DFT results

Formula & Symmetry & Case & Functional & Remark & Result \\
\hline
InAuS$_{3}$ & Cc, #9 & (001) plane strained biaxially by -1.5% & PBEsol & - & lattice constant a 5.793 Å; lattice parameter b 12.43 Å; c-axis lattice parameter 6.465 Å; theoretical density 6.008 g/cm^3; average distance from each atom to its closest neighbor 2.397 Å; shortest S–neighbor distance in the first coordination shell 2.345 Å \\
Ge$_{6}$O & P$\bar{3}$1m, #162 & - & rev-vdW-DF2 & - & formation enthalpy 0.13 eV atom⁻¹ \\
Cs$_{2}$LiGaBr$_{6}$ & P4/mmm, #123 & - & SevenNet-l3i5 (machine-learned potential) & - & Voigt–Reuss–Hill shear modulus 8.41 GPa; E$_{VRH}$ 20.99 GPa; stiffness matrix element C11 31.56 GPa; stiffness matrix element C12 12.81 GPa; stiffness matrix element C13 7.74 GPa; stiffness matrix element C33 15.41 GPa \\
NiPS3 & C2/m & - & rVV10 & - & softest optical mode frequency at q = 0 (negative if unstable) 106.4 1/cm \\
Mg4SnO5 & R-3m & - & MACE-MPA-0 (machine-learned potential) & without LO-TO splitting & ω$_{max}$(Γ) 578 1/cm \\
TaSi$_{4}$C$_{5}$ & P3m1, #156 & - & GFN1-xTB (tight binding) & without LO-TO splitting & ω$_{max}$(Γ) 792 1/cm \\
LiC & I4$_{1}$/acd, #142 & - & PBEsol+D3(BJ) & - & theoretical band-gap energy 3.19 eV \\
Ba$_{2}$TiSnO$_{6}$ & P4/mmm, #123 & - & PBEsol & - & atomic volume 13.3 Å^3/atom \\